DFT results

Compound & Space group & Case & Theory & Result \\
\hline
B1 rubidium bromide & - & (110)-oriented surface, film 14.9 angstroms in thickness & r2SCAN+D4 & CBM depth below vacuum 1.26 eV \\
ZnSiN2 & P3m1 & (11-20) surface, 6.1 Å film & DFT (PBEsol) & CBM depth below vacuum 4.10 eV \\
zinc-blende SiGe & F-43m & (110) surface, 15.8 Å film, hydrogen-capped & DFT (PBE) & ionisation energy 4.47 eV \\
rhombohedral Hf₂Zr₂CN₃ & R3m & point defect Bi_Zr (next to 3 C and 3 N), on 1 of 8 sublattice sites & PET-OMAD-S (machine-learned potential) & energy of substitution 7.15 eV \\